Simulation summary

compound	space group	case	functional	remark	result
quartz (SiO2)	P3_221, No. 154	V_Si–Ge_Si center, charge 0, atom: Ge with 4 O at 1.72 to 1.81 Å, part of the defect	HSE06 ΔSCF on r²SCAN geometries	such values missed their lab check	Ge 2p core-level shift with respect to Ge_Si in the 0 charge state 0.34 eV
amorphous InGaZnO4 of low density (5.24 g/cm³)	-	O atom (bonded to 1 Ga and 3 Zn; 2.61 Å from the defect) at an O vacancy holding one H (charge -1; as H on metal; the missing O was bonded to 1 Ga and 2 Zn; nearest metals Zn at 1.6 Å, Ga at 1.7 Å, Zn at 2.1 Å, Zn at 2.8 Å and Zn at 3.7 Å)	r2SCAN	not checked against measurements; a learned potential made the glass; it may ionize in a larger cell; metals trap two of the electrons, and in HSE06 such forms are almost never as stable as charge +1; without the cell's charged background, about 0.2 eV higher per unit of positive charge; with the core hole its sign may differ	initial-state O 1s core-level shift (CLS) from the mean O binding energy in the defect-free film 0.43 eV; initial-state chemical shift of the O 1s XPS binding energy from the same atom's defect-free value 0.11 eV